DFT results

1. Mo4 Nb5 Rh2 Ta1 (I4/mmm, #139): PET-MAD-S 1.6 (machine-learned potential) Voigt–Reuss–Hill shear modulus 76.43 GPa, polycrystalline Young's modulus (Hill) 201.1 GPa, frequency of the highest optical mode at Γ in the computed cell 251.2 1/cm, mixing enthalpy with respect to P4/mmm Ta3Mo2Rh and P4/mmm Nb3Mo2Rh -6.621 meV per atom, VRH Poisson's ratio 0.316, polycrystalline longitudinal sound velocity 5.233 km/s
2. Ba1 Ge3 Zn1 (I4mm, #107): MACE-MPA-0 (machine-learned potential) heat of formation -0.3 eV atom⁻¹
3. P4 Sc3 Y4 Zr1 (C2/m, #12): MACE-MPA-0 (machine-learned potential) cell volume per atom 21 Å³ per atom
4. Al3 In4 P6 Sb1 (Cm, #8), +1.5% shear strain between [001] and [010]: HSE06 lowest zone-center optical phonon frequency (negative if imaginary) 56.75 1/cm
5. AgPtNiZn (I-4m2): PET-OMat-S (machine-learned potential) (remark: without LO-TO splitting) highest-frequency Γ mode without LO–TO splitting 206 1/cm
6. K2 Na2 O4 Sn1 (C2/m, #12): HSE06 ρ 3.550 g/cm³, mean nearest-neighbour (NN) spacing 2.243 Å, lattice parameter a 12.40 Å, b lattice parameter 3.405 Å, c lattice constant 8.632 Å, β angle of the conventional unit cell 128.0 degrees
7. Ca1 O6 Sr1 Te1 Zn1 (Cm, #8): HSE06 theoretical minimum direct band gap 3.857 eV, Voigt–Reuss–Hill shear modulus 50.46 GPa, polycrystalline Young's modulus (Hill) 135.0 GPa, VRH Poisson's ratio 0.338, polycrystalline longitudinal sound velocity 6.039 km/s, shear sound speed (polycrystalline) 2.988 km/s
8. Ag1 Cl4 Li3 (R3m, #160), +2% biaxial strain in the (0001) plane: BLYP cell volume per atom 25 Å³ per atom
9. ordered In0.5Al0.5Sb (P3m1, #156): GGA-PBEsol (remark: without LO-TO splitting) highest-frequency Γ mode without LO–TO splitting 305 1/cm
10. Cd2 S2 Se3 Zn3 (Imm2, #44), +1.5% biaxial strain in the (001) plane, other dimensions held: GGA-PBEsol theoretical minimum direct band gap 0.856 eV
11. Ba3 Hf1 O9 Sn1 Zr1 (P3m1, #156): BLYP cell volume per atom 16 Å³ per atom
12. Ni1 Pd8 Ru1 V2 (C2/m, #12), +0.8% uniaxial strain along [010]: WC N(E) within ~0.4 eV of E_F 1.121 states/eV per atom
13. ordered GaTe0.5Se0.5 (P4mm, #99): OFR2 heat of formation -0.3 eV atom⁻¹
14. As4 Ba2 Mn3 O2 Ti1 (Fmmm, #69): GGA-PBEsol (remark: not the ground state) N(E) within ~0.4 eV of E_F 0.562 states/eV per atom, spin polarization near the Fermi level -15.48 %, Voigt–Reuss–Hill shear modulus 41.49 GPa, polycrystalline Young's modulus (Hill) 105.1 GPa, frequency of the highest optical mode at Γ in the computed cell 563.1 1/cm, maximum atom-resolved spin moment 2.750 μ_B
15. Cd2 Mg1 Se1 Te2 (Imm2, #44): r²SCAN heat of formation -0.8 eV atom⁻¹
16. Mg3 S2 Se3 Te1 Zn3 (Cm, #8): PET-MAD-S 1.6 (machine-learned potential) Voigt–Reuss–Hill shear modulus 22.69 GPa, polycrystalline Young's modulus (Hill) 59.67 GPa, frequency of the highest optical mode at Γ in the computed cell 358.8 1/cm, mixing enthalpy with respect to Cm Mg3Zn3S2Te4 and Cm Mg3Zn3S2Se4 1.934 meV per atom, VRH Poisson's ratio 0.315, polycrystalline longitudinal sound velocity 4.594 km/s